{"compound": "Ga3AgAs2Se2", "space_group": "P-4m2, No. 115", "method": "BLYP", "remark": "without LO-TO splitting", "highest-frequency Γ mode without LO–TO splitting [1/cm]": 245}